Calculated properties

* combined attack of H3PO4 and H3O⁺ on a Si(OH)2F-OSi(OH)3 cluster representing SiO2 with Si–O bond rupture in aqueous medium, associative route in 1 M pre-associated etchant with 3 extra explicit solvent waters: PBE0-D3(BJ)/SMD//B3LYP-D4 (remark: this method missed its lab check) Gibbs energy of the reactant complex relative to the separated reactants (25 °C) 1.4 kJ/mol, Gibbs energy of the first transition state relative to the separated reactants (Si-O forms, 25 °C) 49.1 kJ/mol, Gibbs energy of the first intermediate relative to the separated reactants (adduct, 25 °C) 32.7 kJ/mol, Gibbs energy of the second transition state relative to the separated reactants (H transfer, 25 °C) 59.2 kJ/mol, Gibbs energy of the second intermediate relative to the separated reactants (adduct, 25 °C) 54.4 kJ/mol, Gibbs energy of the third transition state relative to the separated reactants (Si-O breaks, 25 °C) 55.2 kJ/mol
* elementary step CH3CCH* → CH2CCH* + H* on the Al/Cu-terminated η2-CuAl(001) surface, with cell axes ordered b < c < a: harmonic transition-state theory on rev-vdW-DF2 (remark: this method missed its lab check on barriers; the barrier may be too low, as DFT didn't follow the whole path) log10 of the forward rate constant in s⁻¹ (200 °C) 1.1, log10 of the forward rate constant in s⁻¹ (300 °C) 3.1, log10 of the forward rate constant in s⁻¹ (400 °C) 4.5, log10 of the backward rate constant in s⁻¹ (300 °C, per site at unit coverages) 5.0, log10 of the reaction probability per collision from the gas (300 °C) 0.0
* 4H-SiC in P63mc, Tc on Si's site, 4H polytype, charge 0, spin 1/2, on the quasi-cubic site of Si, about C1 symmetry, nucleus: Si with 4 C at 1.88 to 1.90 Å, 3.02 Å from the atom with the most spin: r2SCAN on HSE06 geometries net spin on the atom (in its Voronoi cell) 0.018 electrons
* hydroxyl-covered monoclinic HfO2(001) with 7.6 bridged OH groups per nm², loss peak (mostly the O-H stretch of weakly hydrogen-bonded OH bonded to two Hf) in the infrared difference spectrum (after less before, reacting groups only, field normal to the surface, 20 cm-1 line width) of the step O-H* + O-MoO2Cl* → (O)2MoO2* + HCl (earlier: MoO2Cl2 binds at O-H and loses Cl as HCl), cell area 1.1 nm²: r2SCAN+rVV10 (remark: such values missed their lab check in r2SCAN+rVV10; the product may have lower forms) harmonic wavenumber 3734 cm-1
* Ti-substituted α-Ga2O3 (R-3c, 1.56% Ti on the Ga site, 6.5×10²⁰ cm⁻³), periodic neutral doping, host r2SCAN lattice, site symmetry 1, without spin-orbit coupling: r²SCAN (remark: the same calculation in HSE06 missed its lab check; another form is close in energy, and other methods may prefer it; dopant states pin the Fermi level, so the carrier count is an estimate) Fermi level above the valence band edge 3.821 eV
* coordination of the C6H6NO6³⁻ ligand to [Cu(H2O)6]²⁺ that forms [Cu(C6H6NO6)(H2O)2]⁻ and liberates 4 H2O under aqueous conditions, ligand, in any protonation state: nitrilotriacetate: ωB97M-V/C-PCM//B3LYP-D4 with no outer waters (remark: the same calculation in ωB97M-V/SMD missed its lab check) log10 of the binding constant at 25 °C 44.5
* otherwise clean Si(001)-2×1, with its top layer of Ge, reaction CH2* → CH* + H* (decomposition of an adsorbed fragment; the group's H moves to a surface Ge atom that is two bonds from its site) bridging the two atoms of one dimer (Ge and Ge), 2.36 nm² cell: HSE06-D3(BJ)//r2SCAN+rVV10 (remark: r2SCAN+rVV10 missed its lab check on barriers) activation barrier 2.84 eV, reverse barrier 1.49 eV
* NbSi2 in No. 180, substrate-free layer, 1.13 nm thick, parallel to the (10-11) plane, 29 atomic planes, both surfaces truncated at the Si plane 0.67 Å above the next Si plane: PBEsol on rescaled r2SCAN geometries (remark: this method missed its lab check on elements' work functions; partly reconstructed from the ideal cut) work function 4.95 eV
* wurtzite GaN with Zn on 25% of the cation sites and Sn on 25% of the cation sites, stress-free, one quasi-random Ga24Zn12Sn12N48 cell: r²SCAN (remark: not checked against measurements) lattice constant a 3.284 Å, lattice constant c 5.330 Å
* hafnon (HfSiO4), substitutional B on the Si site, N↑ − N↓ equivalent to 2 μB at q = +1 and 1 μB at q = 0: DD-r2SCAN (remark: the same atoms are lower as another defect; such values missed their lab check) emission width at 0 K (electron capture at charge +1) 0.54 eV
* aqueous conversion of [Fe(C2H7O7P2)(H2O)5]⁺ (octahedral, quintet, ligand bound by 1 phosphoryl O, protonated at alcohol O and phosphoryl O ×3) to [Fe(C2H7O7P2)(H2O)4]⁺ (octahedral, quintet, ligand bound by 2 phosphoryl O, protonated at alcohol O and phosphoryl O ×3), balanced by liquid water; ligand, in any protonation state: 1-hydroxyethane-1,1-diphosphonate: ωB97M-V/SMD//B3LYP-D4 with no outer waters (remark: not checked against measurements) standard Gibbs energy change at 25 °C -10.6 kJ/mol
* elementary step WOCl4* → WCl4* + O* on the Si termination of tetragonal WSi2(112) at 18.5 nm⁻² W precoverage, surface cell area 1.24 nm²: optB88-vdW//rev-vdW-DF2 (remark: the same calculation in rev-vdW-DF2 missed its lab check on clean surfaces' barriers; the barrier may be far too high, as the path may not begin at the reactant's lowest pose; the saddle has no imaginary mode on a rigid slab; the layer is metastable; the clean surface was searched harder than the layer; the clean surface's value is doubtful; further bonds break past the saddle) energy of the transition state less that on the clean surface, both relative to the gas -5.29 eV
* F-modified monoclinic ZrO2(001) carrying 7.5 bridging F per nm², after each of 0.9 O per nm² was replaced by 2 F, 1.07 nm² surface cell: r2SCAN+rVV10 (remark: a rebuilt layer, which a real surface needn't reach) highest occupied level of the slab's upper half (relative to vacuum) -8.57 eV, lowest unoccupied level of the slab's upper half (relative to vacuum) -4.01 eV
* C-for-Si substitution in the near-interface region of the Al2O3/4H-SiC(0001) stack, Si face ((0001)) of 4H-SiC in contact with Al2O3, interface 1, 1.0 Å in on the 4H-SiC side, 3 C + 1 O neighbours bonded: r²SCAN (remark: one site in one model; one charge is only metastable; includes a wider rearrangement of the stack; the same calculation in HSE06 missed its lab check) transition level above valence band of 4H-SiC (+2/+1) -0.55 eV, transition level above valence band of 4H-SiC (+2/0) -0.52 eV, transition level above valence band of 4H-SiC (+1/0) -0.50 eV, transition level above valence band of 4H-SiC (0/-1) 3.00 eV
* half-monolayer (2×1) phase of O in triply coordinated sites on Mo(110), N atom (bonded to 2 C and Ti; one of 2 alike) of intact adsorbed Ti(NMe2)4, at a coverage of 0.89/nm²: r2SCAN ΔSCF on r2SCAN+rVV10 geometries (remark: its lab check passed, but had no case like this; at best metastable, as a reacted form is lower) core-level N 1s binding energy (from the Fermi level, calibrated to one measured line) 397.83 eV
* reaction Al(C2H5)2(Cp)* → Al(C2H5)(Cp)* + C2H5* on Al-terminated NiAl(100): harmonic transition-state theory on RPBE//rev-vdW-DF2 log10 of the reaction probability per collision from the gas (300 °C) -1.0
* NH2/NH-terminated β-Si3N4(0001) (6.0 NH2 nm⁻², 6.0 NH nm⁻²), reaction N-H* + Cu(hfac)2 → N-Cu(hfac)* + Hhfac (first ligand exchange), 1.50 nm² surface cell: rev-vdW-DF2//r2SCAN+rVV10 (remark: not checked against measurements) adsorption energy before reaction (negative if bound) -1.18 eV, reaction energy (from the separated reactants to the separated products) 0.33 eV, reaction energy (from the separated reactants to the separated products, at the best site found) -0.18 eV, reaction energy (from the separated reactants to the adsorbed products, before desorption) -0.06 eV, desorption energy of the gaseous product 0.39 eV
* Co atom inserted into amorphous TiSi2O6, most stable site in each amorphous cell, cell-averaged: PBEsol on r2SCAN geometries (remark: not checked against measurements; a learned potential made the glass) transition level above valence band (+3/+2) 0.14 eV
* hexagonal La2O3 in P-3m1, Al on La's site next to interstitial O, charge +1, spin 1/2, about C1 symmetry, nucleus: O with 1 O at 1.34 Å and 5 La at 2.69 to 3.00 Å, 1.34 Å from the atom with the most spin: HSE principal ¹⁷O hyperfine value (smallest in size) 23.2 MHz, principal ¹⁷O hyperfine value (middle in size) 28.0 MHz, principal ¹⁷O hyperfine value (largest in size) -135 MHz, core-polarization part of the isotropic ¹⁷O hyperfine coupling 42.6 MHz
* clean rutile SnO2(110) slab, ordered monolayer of the carboxylic acid C13H10O2 (R-COOH → RCOO* + H*, R = biphenyl-4-yl, H* on a surface anion), surface density 2.33 molecules per nm², 1 in each cell: BEEF-vdW on rev-vdW-DF2 geometries (remark: not checked against measurements; sensitive to the slab's thickness) reaction energy per molecule (from the uncoated surface and the gas, negative if favourable) -2.55 eV
* TiSi2 in Cmcm, Ni migration by the vacancy mechanism, on Si's site, paired with a vacancy of Si, axes a < c < b: PBEsol on r2SCAN geometries (remark: not checked against measurements) solute-vacancy binding energy (positive if they attract) -0.22 eV
* amorphous indium gallium oxide with an atomic In:Ga ratio of 1:2, O atom (bonded to 3 Ga; 3.36 Å from the defect) at an O vacancy holding one H (charge +1; as H on metal; the missing O was bonded to 3 In and 1 Ga; nearest metals Ga at 1.9 Å, In at 2.1 Å, In at 2.3 Å, In at 2.7 Å and In at 3.6 Å): r²SCAN (remark: such values missed their lab check; a learned potential made the glass) quadrupole coupling C_Q of ¹⁷O 4.74 MHz, field-gradient asymmetry η 0.37
* gaseous MoO2Cl(NMe2), name: chloro(dimethylamido)dioxomolybdenum: binary-encounter-Bethe (BEB) theory on G0W0 levels//ωB97X-D3(BJ) (remark: not checked against measurements) total electron-impact ionization cross section at 70 eV 18.6 Å², total electron-impact ionization cross section at 100 eV 18.5 Å², total electron-impact ionization cross section at 200 eV 15.1 Å², total electron-impact ionization cross section at 500 eV 9.10 Å², total electron-impact ionization cross section at 1000 eV 5.57 Å²
* TiB2 in No. 191, AlB2-type, (0001)[1-100] shear, other stress components relaxed: r²SCAN lowest phonon frequency (over a small supercell's wavevectors without the translations, negative if imaginary, at 24.5% shear strain) 1.89 THz